* diamond cubic Si, C$_{Si}$-Sb$_{Si}$ associate, charge 0, spin 1/2, about C3v symmetry, nucleus: Si with 3 Si at 2.34 Å and 1 Sb at 2.57 Å, 4.32 Å from the atom with the most spin, mean of 3 alike: DD-PBE0 on HSE06 geometries spin density integrated over the atom's Voronoi cell 0.048 electrons
* 4H-SiC, As$_{Si}$-N$_{i}$ associate, 4H polytype, charge +1, spin 1/2, on the quasi-cubic site of Si, about C1 symmetry, nucleus: Si with 4 C at 1.80 to 1.88 Å, 1.8 Å from the atom with the most spin: PBEsol on HSE06 geometries spin density integrated over the atom's Voronoi cell 0.011 electrons